PBEsol gives thortveitite-type In2Ge2O7 (under +3.6% shear between [100] and [010]) a direction-averaged hole mass mh (harmonic mean) of 1.188 mₑ, an E_strain of 2.533 meV per atom and a shear stress τ of 1.740 GPa.
r2SCAN predicts that CaPbZrHfO6 [I-4, No. 82] (cell parameters taken from SrPbZrHfO6) has a direction-averaged hole mass mh (harmonic mean) of 1.374 mₑ.
PBEsol gives Mg3ZnO4 [C2/m] a direction-averaged hole mass mh (harmonic mean) of 1.191 mₑ.
GLLB-SC predicts that monoclinic Na2CO3 (remark: doubtful) has a direction-averaged hole mass mh (harmonic mean) of 4.027 mₑ.
r2SCAN predicts that cubic double perovskite Ba2BiSbO6 ((001) in-plane biaxial strain of +1.2%) has a direction-averaged hole mass mh (harmonic mean) of 0.627 mₑ, an E_strain of 3.705 meV per atom and a mean in-plane stress (negative in compression) of 3.340 GPa.
SCAN predicts that theta-Al2O3 ((001) in-plane biaxial strain of -0.8%) has a direction-averaged hole mass mh (harmonic mean) of 3.810 mₑ.
PBEsol+U predicts that La2WO6 [I-42m, No. 121] (remark: doubtful) has a direction-averaged hole mass mh (harmonic mean) of 2.232 mₑ.
PBEsol predicts that ordered CdS0.5Se0.5 [R3m, No. 160] ((0001) in-plane biaxial strain of +1%) has a direction-averaged hole mass mh (harmonic mean) of 0.193 mₑ, an E_strain of 1.237 meV per atom and a mean in-plane stress (negative in compression) of 0.911 GPa.
LDA gives Pb3TiF10 [Pmmm, No. 47] a direction-averaged hole mass mh (harmonic mean) of 1.370 mₑ.
PBE+D3(BJ) gives ordered MoS1.5Te0.5 [Imm2, No. 44] ((010) in-plane biaxial strain of +1.5%) a direction-averaged hole mass mh (harmonic mean) of 1.022 mₑ, an E_strain of 5.755 meV per atom and a mean in-plane stress (negative in compression) of 3.316 GPa.
PBEsol gives Na2SnCl6 [Fm-3m, No. 225] (remark: doubtful) a direction-averaged hole mass mh (harmonic mean) of 1.269 mₑ.
LDA gives ordered ZnS0.25Se0.25Te0.5 [Pm, No. 6] (1.5 GPa) (remark: doubtful) a direction-averaged hole mass mh (harmonic mean) of 0.397 mₑ.
PBEsol+D3(BJ) predicts that ordered Mg0.5Hg0.5S [P-4m2, No. 115] has a direction-averaged hole mass mh (harmonic mean) of 0.358 mₑ.
PBEsol gives Ta2O5 [Pmm2, No. 25] ((001) plane strained biaxially by +3.6%, remaining dimensions unchanged) a direction-averaged hole mass mh (harmonic mean) of 1.914 mₑ, an E_strain of 44.06 meV per atom and a mean in-plane stress (negative in compression) of 15.47 GPa.
LDA gives ordered In0.25Al0.5Ga0.25As0.75Sb0.25 [P1, No. 1] (P1 site ordering, fraction of unlike pairs = 58%) a direction-averaged hole mass mh (harmonic mean) of 0.085 mₑ.
WC gives Be2Zn3S3Se2 [R3m, No. 160] a direction-averaged hole mass mh (harmonic mean) of 0.461 mₑ.
r2SCAN gives AlB3N2As2 [Pmm2, No. 25] (2 GPa) a direction-averaged hole mass mh (harmonic mean) of 0.301 mₑ.
PBE+D3(BJ) gives HfTiBr5Cl3 [P1] (+1.5% biaxial strain in the (001) plane) (remark: doubtful) a direction-averaged hole mass mh (harmonic mean) of 1.611 mₑ.
PBE gives ScInAl2O6 [R3] (-3% biaxial strain in the (0001) plane) (remark: doubtful) a direction-averaged hole mass mh (harmonic mean) of 1.520 mₑ.
r2SCAN gives PbSc2B2S7 [R32, No. 155] a direction-averaged hole mass mh (harmonic mean) of 1.395 mₑ.
r2SCAN gives HfGe3O8 [P-42m, No. 111] (cell parameters taken from HfSn3O8) a direction-averaged hole mass mh (harmonic mean) of 0.401 mₑ.
PBEsol gives TaNbO5 [P21/m] (+3.38% shear strain between [010] and [100]) a direction-averaged hole mass mh (harmonic mean) of 2.274 mₑ.
SCAN predicts that Al2GaAs3 [I-4m2, No. 119] has a direction-averaged hole mass mh (harmonic mean) of 0.208 mₑ.
rev-vdW-DF2 gives ordered Mg0.5Zn0.5F2 [I41/amd, No. 141] (7.5 GPa) (remark: doubtful) a direction-averaged hole mass mh (harmonic mean) of 2.422 mₑ.